Ti substituting for Ni at the Σ9 (221)[1-10] symmetric tilt grain boundary in CsCl-type NiAl, 1.35 solute atoms per nm² / RPBE (remark: not checked against measurements; a lower structure may exist) / segregation energy from the same sort of site in bulk NiAl (negative if bound) (most stable site) -1.09 eV